Q: What does HSE06 hybrid DFT give for monoclinic Cd$_2$Mg$_2$Se$_3$Te (space group C2, No. 5)?
A: The calculated bandgap is 2.4 eV.

Task: estimate the HSE06 hybrid DFT result for tetragonal calcium tungstate (CaWO$_4$) (space group I4$_1$/a, No. 88).
Answer: calculated bandgap 5.7 eV

Measurements on Sr5Ta4O15 (P-3m1) find a band gap of 4.75 eV (hexagonal, powder).
Task: estimate the HSE06 hybrid DFT result for Sr5Ta4O15 (space group P-3m1).
Answer: calculated bandgap 4.6 eV

Task: estimate the HSE06 hybrid DFT result for monoclinic Ba$_3$O$_4$Sn (space group P2$_1$/c, No. 14).
Answer: calculated bandgap 3.4 eV